Calculations on BeCdSe2 (space group Pmc21) with HSE06 yield a computed smallest direct gap of 2.506 eV and a hole mass (harmonic mean over directions) of 0.432 m_e.
Calculations on MgCuO2 (space group Cmme, #67) with r²SCAN yield a formation energy of -1.81 eV/atom.
Calculations on Sc4AsSbPBi (space group P2/m) with PET-MAD-S 1.6 (machine-learned potential) yield a formation energy of -1.21 eV/atom.
With MGGAC, we obtain for HfNbC2 (space group R-3m, #166) (biaxially strained by +3% in the (11-20) plane, cell otherwise fixed) (remark: doubtful: the average over energy may be far from the value at the Fermi level itself, and can even change the other way) a density of states within about 0.2 eV of the Fermi level of 0.324 states/eV per atom.
With PBEsol, we obtain for SrCaAu2Zn (space group Imm2, #44) (-1% axial strain in the [001] direction) a computed band gap of 0.00 eV.
Calculations on Pb4SSe2Te (space group R3m, #160) with HSE06 (remark: without LO-TO splitting) yield a highest zone-center phonon of 200 cm-1.
With r²SCAN, we obtain for Sr2TaNO3 (space group Cmcm, #63) (-1.2% equibiaxial strain in (010)) a computed band gap of 1.34 eV.
Calculations on Sr2SnO4 (space group Cmce, #64) (at p = 2.5 GPa) with HSE06 yield a longest distance from O to its first shell of neighbours of 2.045 Å and a change in volume of -1.925 %.